First-principles data

## β-Si3N4(0001) covered with NH2 (6.0 nm⁻²) and NH (6.0 nm⁻²), band of the symmetric N-H stretch of weakly hydrogen-bonded NH2 bonded to Si (2 modes per cell) at the reacting site after the step N-H* + Si(nPr)Cl3 → N-Si(nPr)Cl2* + HCl, 1.5 nm² cell
r²SCAN+rVV10 results
remark: not checked against measurements; the product may have lower forms
out-of-plane IR intensity per cell: 10 km/mol

## bare W(110), reaction Si(nPr)(OMe)3 → Si(nPr)(OMe)2* + OMe* (Si(nPr)(OMe)3 = trimethoxy(propyl)silane), 1.13 nm² cell
r²SCAN+rVV10 results
Bader partial charge on the reacting W atom in the transition-state structure: 0.21 e
Bader partial charge on the reacting Si atom in the transition-state structure: 2.02 e
Bader partial charge on the reacting O atom in the transition-state structure: -1.22 e

## reaction Ti(CH3CH(CH3)O)(NH3)* → Ti(CH3CH(CH3)O)* + NH3* on N/Ti-terminated TiN(100)
harmonic transition-state theory on rev-vdW-DF2 results
remark: this method missed its lab check on barriers
log10 of the forward rate coefficient in s⁻¹ at 200 °C: 4.7
log10 of the forward rate coefficient in s⁻¹ at 300 °C: 6.1
log10 of the forward rate coefficient in s⁻¹ at 400 °C: 7.0
log10 k_b (s⁻¹ per site, unit coverages) at 300 °C: 9.8

## Cl-covered AlN(10-10) at a coverage of 2.2 Cl atoms/nm², starting from the clean surface, reaction HCl(g) → Cl(surface) + 1/2 H2(g), 0.93 nm² cell
RPBE//r²SCAN+rVV10 results
remark: not checked against measurements
integral reaction energy at this coverage, averaged from zero coverage: -0.49 eV

## a 4-atom Ru cluster on α-cristobalite SiO2(101) with 4.9 F per nm², lowest form found, unreacted with the surface
DFT-PBEsol results
remark: the same calculation in r2SCAN+rVV10 missed its lab check; rests on an intact structure that is metastable against reacting with the surface
formation energy per atom with respect to bulk metal: 3.94 eV
E_b/n relative to isolated gas-phase atoms (positive = bound): 3.83 eV
ΔE of fission into supported clusters of size 2 and 2: 6.08 eV

## monolayer of MoS2 atop a polar Al2Se3 monolayer isostructural with α-In2Se3, 2×2 on √3×√3 cells, rotated by 30°, the polar layer strained to fit, the polar layer's dipole away from MoS2, which lies on its sixfold side
rev-vdW-DF2 results
remark: not checked against measurements
interlayer binding energy: 16.81 meV Å⁻²
interlayer distance between facing atomic planes: 3.380 angstrom
V(top vacuum) − V(bottom vacuum): -1.896 V

## hexagonal GaN, substitutional niobium impurity at the gallium site (NbGa), net spin 0 μB at charge +2 and 1 μB at charge +1
HISS results
remark: such values missed their lab check
0 K emission peak width (FWHM) for capture of a CBM electron by the +2 charge state: 0.48 eV
FWHM at 0 K of the luminescence from hole capture by a centre of charge +1: 0.49 eV

## nitrogen-doped germanium (Fd-3m) with a substitutional dopant concentration of 3.4×10²⁰ cm⁻³ (0.781 at.%), periodic array of neutral dopants, at the undoped r2SCAN lattice, no spin-orbit coupling, conduction band edge taken at L
DFT-r2SCAN results
remark: not checked against measurements
conduction band velocity renormalization v/v_undoped at the nominal Fermi level for one electron per dopant (corrected for Brillouin-zone folding): 0.76
unfolded conduction band (CB) weight at the Fermi level for an electron density equal to the dopant density: 80 %
projection of the conduction band onto N atoms at the Fermi energy for one electron per dopant atom: 3.0 %
projected weight of the undoped conduction band on the atom to be replaced, at the level one electron per dopant would reach: 0.8 %

## hydroxylated MgO(111), with 13.1 bridging OH per nm², Cl atom (bonded to Si; one of 2 alike) of intact adsorbed SiCl4, coverage 1.09 per nm²
PBEsol ΔSCF on r²SCAN+rVV10 geometries results
remark: not checked against measurements; a bond of the surface opens
ΔBE(Cl 2p3/2) vs. Cl bonded to Si in SiCl4(g): -4.39 eV

## InGaZnO4 (P2/m), Sn on In's site next to a vacancy of In, Ga and Zn ordered in rows, charge -1, spin 1/2, on the In site with 6 O at a mean 2.19 Å and the In site with 6 O at a mean 2.19 Å, about C1 symmetry, nucleus: In with 6 O at 2.09 to 2.27 Å, 2.23 Å from the atom with the most spin
PBEsol on HSE06 geometries results
C_Q(¹¹⁵In): 135 MHz
local spin population from Voronoi analysis: -0.004 electrons

## gaseous ZnCp, name: (cyclopentadienyl)zinc
ωB97M-V without VV10//ωB97X-D3(BJ) results
remark: not checked against measurements
α_iso (static, electronic): 12.6 Å³

## reaction Ru(PhEt)(chd)* → Ru(chd)* + PhEt* on Ru(10-11), PhEt: ethylbenzene, chd: 1,3-cyclohexadiene
harmonic transition-state theory on RPBE//rev-vdW-DF2 results
remark: the path may rise further; only an estimate, as no saddle converged
log10 of the forward rate coefficient in s⁻¹ at 200 °C: 1.9
log10 of the forward rate coefficient in s⁻¹ at 300 °C: 3.8
log10 of the forward rate coefficient in s⁻¹ at 400 °C: 5.2
log10 k_b (s⁻¹ per site, unit coverages) at 300 °C: -14.3
log10 of the reactive sticking coefficient at 300 °C: -14.1

## beta-Ga2O3 (C2/m, #12), substitutional copper impurity at the gallium site (CuGa), charge 0, spin 1, on the Ga site with 6 O at a mean 2.00 Å, about Cs symmetry, nucleus: Ga with 4 O at 1.83 to 1.87 Å, 3.28 Å from the atom with the most spin
PBEsol on HSE06 geometries results
remark: the isotropic part lacks core polarization
isotropic hyperfine parameter a(⁶⁹Ga): -5.40 MHz
⁶⁹Ga anisotropic hyperfine parameter b (A∥ = a + 2b): 0.65 MHz

## aqueous-phase [Rh(OH)3(H2O)3], octahedral, singlet
ωB97M-V/SMD//B3LYP-D4 with 12 explicit outer waters results
mean total intrinsic atomic orbital (IAO) charge of the outer-shell waters: -0.13 e

## ZrB2 (P6/mmm), Mo migration by the vacancy mechanism, on Zr's site, paired with a vacancy of Zr
PBEsol on r²SCAN geometries results
remark: the same calculation in r2SCAN missed its lab check; may not be converged with the cell's size
E_a for diffusion at constant c_v: 6.08 eV

## SiH2(ads) → SiH(ads) + H(ads) on Si-terminated C54-phase TiSi2(111)
r²SCAN+rVV10//rev-vdW-DF2 results
remark: the same calculation in rev-vdW-DF2 missed its lab check; the surface itself rearranges
transition-state energy relative to the adsorbed reactant: 0.49 eV

## amorphous Al2O3 with 7.2 OH per nm², isopropoxodimethylaluminium adsorbed on a full inhibitor layer of aniline (bound by aniline + OH* → C6H6N* + H2O; 4.5 per nm²), 1.11 nm² cell, gas at 10 Pa
transition-state theory on optB88-vdW//r²SCAN+rVV10 results
remark: not checked against measurements; one patch of a glass that a learned potential made; the slab has a lower form; with estimated vibrations
log10 θ_eq of the intact molecule at 250 °C, neglecting reactions: -7.7

## an isolated pair of neutral O and As atoms, lowest electronic state found, classical scattering by the repulsive part of the potential, by centre-of-mass energy
scalar-relativistic Hartree-Fock results
remark: not checked against measurements
elastic momentum-transfer cross section Q_m at 100 eV: 2.51 Å²
elastic momentum-transfer cross section Q_m at 300 eV: 1.47 Å²
elastic momentum-transfer cross section Q_m at 1000 eV: 0.681 Å²
elastic momentum-transfer cross section Q_m at 3000 eV: 0.305 Å²

## abstraction SiHCl3(g) + SiCl3(g) → SiHCl2(g) + SiCl4(g)
ωB97X-D3(BJ) results
R_Si–Cl (reacting bond in reactant 1): 2.03 angstrom
first-reactant Mayer bond order for the Si–Cl bond that undergoes reaction: 1.22
net charge on the Si atom in reactant 1 by Hirshfeld partitioning: 0.35 e

## gaseous GaH(NMe3), name: hydrido(trimethylamine)gallium
CCSD(T)//ωB97X-D3(BJ) results
remark: not checked against measurements
vertical IP: 7.11 eV
IE_ad: 6.70 eV

## oxidation in water of the germanium–hydrogen bond of Ge(GeH3)2F-H, a cluster representing germanium, by H2O2, 3 further explicit waters, etchant at 1 mol/L, multistep oxidation
r²SCAN-D4/SMD//B3LYP-D4 results
remark: this method missed its lab check
free energy of the pre-reaction complex with respect to the isolated reactants at 25 °C: 22.4 kJ/mol
free energy of the adduct intermediate relative to the isolated reactants at 25 °C: 54.1 kJ/mol
relative Gibbs energy of TS2 at 25 °C (forming H–O, breaking Ge–H and O–O, separated reactants = 0): 103.5 kJ/mol
Gibbs free energy change from the separated reactants to the product complex at 25 °C: -362.4 kJ/mol

## hydrogen interstitial close to the amorphous HfO2/amorphous SiO2 interface, 0.4 Å into the amorphous SiO2 from interface 2, bonded to 1 O at charge +1, bonded to 1 Si at charge -1
DFT-r2SCAN results
remark: one site in one model; shallow levels aren't counted; its depth differs with its charge
most stable defect charge state with the Fermi energy at the amorphous HfO2 valence-band edge: 1 e
most stable charge state when E_F lies at the CBM of a-HfO2: -1 e

## V_N near the Si3N4/GaN interface on the polar faces of GaN, 3.9 Å into the GaN from interface 1, the Ga face, (0001), of GaN against Si3N4, at a site bonded to 4 Ga
DFT-r2SCAN results
remark: one site in one model; one charge is only metastable; the same calculation in HSE06 missed its lab check
(+3/+2) charge transition level above the VBM of GaN: -0.06 eV
(+3/+1) charge transition level above the VBM of GaN: -0.08 eV
(+2/+1) charge transition level above the VBM of GaN: -0.09 eV
(0/-1) charge transition level above the VBM of GaN: 2.51 eV

## Cl-terminated Si(001)-(2×1), reaction GeH4(g) + Cl* → H* + GeH3Cl(g) (exchange with a surface group; the two bonds swap partners) at a surface Ge atom next to Ge, 2.36 nm² cell
transition-state theory on ωB97M-V//r²SCAN+rVV10 results
remark: not checked against measurements
log rate (base 10, s⁻¹ per free site) with the gas at 1 Torr as the initial state, at 400 °C: -7.1
log rate (base 10, s⁻¹ per free site) with the gas at 1 Torr as the initial state, at 600 °C: -4.8
log rate (base 10, s⁻¹ per free site) with the gas at 1 Torr as the initial state, at 800 °C: -3.3
log rate (base 10, s⁻¹ per free site) with the gas at 1 Torr as the initial state, at 1000 °C: -2.2

## solid W(C4H6F3O)4O (C4H6F3O has SMILES CC(C)([O-])C(F)(F)F), molecular crystal, space group C2/c, 2 formula units per primitive cell
PBE0-D4//rev-vdW-DF2 results
remark: the same calculation in rev-vdW-DF2 missed its lab check on differences between like compounds; melting and decomposition are ignored; this method overstates metal-organics' vapor pressures, on average over tenfold; a very soft mode may overstate the entropy and pressure
log10 vapour pressure (Pa) at 25 °C: -0.2
log10 vapour pressure (Pa) at 100 °C: 3.3
log10 vapour pressure (Pa) at 150 °C: 5.0
log10 vapour pressure (Pa) at 200 °C: 6.3
T_sub(P_vap = 1 Torr): 343 K

## Pca2₁ Hf0.5Zr0.5O2 with 6.25% Sc on cation sites, compensated by vacancies on 1.56% of O sites, (111) film at 0% biaxial strain, one quasi-random Hf15Zr15Sc2O63 cell
r²SCAN+rVV10 results
effective number of nearest neighbors of Sc: 6.2
average length of bonds to Sc: 2.137 angstrom
effective number of nearest neighbors of Hf: 6.7
average length of bonds to Hf: 2.129 angstrom
effective number of nearest neighbors of Zr: 6.7
average length of bonds to Zr: 2.142 angstrom

## wurtzite-structure ZnO with 33.3% of its cation sites occupied by Mg, (0001) film at +1% biaxial strain, one quasi-random Zn32Mg16O48 cell
DFT (LDA) results
remark: the same calculation in r2SCAN+rVV10 missed its lab check
ε_∞,⊥: 4.02
ε_∞,∥: 4.09

## one Mo atom on free-standing graphene with a divacancy whose 4 rim atoms each carry one H
r²SCAN+rVV10 results
remark: not checked against measurements; a trap on the path costs more to leave
through-sheet diffusion barrier from where the atom lands: 2.26 eV

## parallel bilayer of CdI2-type PbCl2 on InSe sliding from AbbA BcA to AbbA CaB stacking, sites lettered from the bottom, anions in capitals, strained to a common lattice
rev-vdW-DF2 results
remark: not checked against measurements; sensitive to the choice of valence shells
interlayer binding energy (in AbbA CaB stacking): 12.83 meV/Å²
sliding barrier (out of AbbA CaB stacking): 22.94 meV per unit cell
sliding barrier per area (out of AbbA CaB stacking): 1.575 meV/Å²
sliding barrier (out of AbbA BcA stacking): 14.85 meV per unit cell
peak interlayer shear stress (out of AbbA CaB stacking): 325 MPa

## AlF adsorbed on Al-terminated γ-TiAl(110)
optB88-vdW//rev-vdW-DF2 results
remark: the same calculation in rev-vdW-DF2 missed its lab check on binding energies
Gibbs free energy change on adsorption (harmonic) at 200 °C and 10 Pa: -0.88 eV
Gibbs free energy change on adsorption (harmonic) at 300 °C and 10 Pa: -0.65 eV
Gibbs free energy change on adsorption (harmonic) at 400 °C and 10 Pa: -0.43 eV

## Pca2_1 ZrO2 (011) slab in vacuum (8 cation layers), polar axis c, 1×2 cell, with 3 × (OH⁻ added on the positive face and H⁺ added on the negative face) per 76 Å² cell
r²SCAN+rVV10 results
remark: not checked against measurements; includes the effect of the field from its faces' net charge; it may have no barrier to the lower form; only metastable
excess stress per surface in the direction of the 5.27 Å cell edge (positive values tensile): -0.73 N/m
excess stress per surface transverse to the 5.27 Å cell edge (positive values tensile): 4.04 N/m
magnitude of the excess shear stress per face along the 5.27 Å cell edge: 0.16 N/m

## gas-phase reaction [Al(NEt2)3]2 → 2 Al(NEt2)3
a collision-limit estimate on ωB97M-V//PBE0-D3(BJ) results
remark: not checked against measurements
upper-limit estimate of log10(k_∞ / s⁻¹) at T = 200 °C: 1.3
upper-limit estimate of log10(k_∞ / s⁻¹) at T = 300 °C: 4.9
upper-limit estimate of log10(k_∞ / s⁻¹) at T = 400 °C: 7.4